Calculated properties

Ga1 Ge2 Te1 (space group R3m), temperature: 300, doping: 20 by a constant relaxation time in r2SCAN with spin-orbit coupling → Seebeck coefficient with 10²⁰ electrons per cm³ at 300 K from the bands alone -70 μV/K, Seebeck coefficient with 10²⁰ holes per cm³ at 300 K from the bands alone 50 μV/K
Co1 H1 O5 P1 Zn1 (space group P-1) by derived from harmonic phonons (r2SCAN+U, with PBEsol+U's Born charges) → harmonic heat capacity per volume at 298 K by r2SCAN+U 2.27 MJ/(m³·K)
TlCrO3 (space group Pnma) by r2SCAN+U → volume 11.1 Å³ per atom
Cl2 S2 Se2 (space group C2/c) by r2SCAN+D4 → formation energy -0.11 eV per atom